A two-dimensional structure of Ga₂TeSe [P6₃mc] (layer count 2) was studied in DFT (LDA), where its hole mass (harmonic mean over directions) equals 0.198 m_e.

Within DFT-r2SCAN, CsRbZrCl₆ [F-43m] (remark: doubtful) is found to have a hole mass (harmonic mean over directions) of 1.871 m_e.

Within GLLB-SC, W2SeTe3 [Pmm2] is found to have a hole mass (harmonic mean over directions) of 0.525 m_e.

Cu₂BiSbS₄ [Pmn2₁] was studied in DFT (LDA), where its hole mass (harmonic mean over directions) equals 2.688 m_e.

ScInGa₂O₆ [P-3m1] was studied in DFT-PBEsol, where its hole mass (harmonic mean over directions) equals 2.280 m_e, its shear modulus (Hill average) equals 80.86 GPa, its Young's modulus (Hill average) equals 212.9 GPa, its elastic constant C11 equals 293.9 GPa and its elastic constant C12 equals 154.8 GPa.

Within DFT (LDA), Cs2PbSnCl6 [P4/mmm] is found to have a hole mass (harmonic mean over directions) of 0.115 m_e.

Within PBE+D3(BJ), K₂AlInTe₄ [I-42m] is found to have a hole mass (harmonic mean over directions) of 0.607 m_e, a shear modulus (Hill average) of 14.44 GPa, a Young's modulus (Hill average) of 35.63 GPa, a highest zone-centre vibration of the computed cell of 297.3 cm⁻¹, an energy of mixing from KInTe2 and KAlTe2 in the I4/mcm structure of 3.227 meV/atom and a Poisson's ratio (Hill average) of 0.233.

Within PBE+D4, a two-dimensional structure of Bi₂Te₂Se [R-3m] (layer count 2) is found to have a hole mass (harmonic mean over directions) of 0.284 m_e.